DFT results

bare Cu(111) surface, bis(ethylcyclopentadienyl)ruthenium adsorbed on a full inhibitor layer of (dimethylamino)dimethyl(octyl)silane (bound by SiMe2(nOct)(NMe2) → SiC12H28N* + ½ H2; 1.3 per nm²), less one molecule per cell,, slab cell with a surface area of 1.48 nm² by transition-state theory on r2SCAN+rVV10 (remark: not checked against measurements; with estimated vibrations) => Arrhenius activation energy for molecular desorption (250 °C) 1.26 eV, lg(A/s⁻¹) for desorption of the undissociated molecule, T = 250 °C 18.2, log10 of the first-order rate constant for molecular desorption in s⁻¹ at 150 °C 3.3, log10 of the first-order rate constant for molecular desorption in s⁻¹ at 250 °C 6.1, log10 of the first-order rate constant for molecular desorption in s⁻¹ at 350 °C 8.1